Calculations on Nd2GeBr2 (space group P-3m1) with HSE06+D3 yield an average volume per atom of 30 Å3/atom.